Computed values

Q: What does r2SCAN + SOC give for hole carriers in InS (space group Pnnm)?
A: The thermopower at 600 K for a doping level of 1e+18 cm⁻³ is 595 μV/K, the thermopower at 600 K for a doping level of 1e+19 cm⁻³ is 398 μV/K, the thermopower at 600 K for a doping level of 1e+20 cm⁻³ is 210 μV/K and the thermopower at 600 K for a doping level of 1e+21 cm⁻³ is 81 μV/K.